Computed values

M'-LuTaO<sub>4</sub> by DFT (r2SCAN) -> shortest distance from Ta to its first shell of neighbours 1.869 Å, longest distance from Ta to its first shell of neighbours 2.200 Å